In the lab, LaNi (Cmcm) shows a formation enthalpy of -49.6 kJ/mol, or -0.257 eV/atom (298 K, high temperature calorimetry). At the DFT-LDA level, LaNi (Cmcm) shows a formation energy of -0.29 eV/atom. Experimentally, CaCl2 (Pnnm) has a formation enthalpy of -796 kJ/mol (CaCl2 type). According to rev-vdW-DF2, orthorhombic calcium dichloride (Pnnm) has a formation energy of -2.61 eV/atom.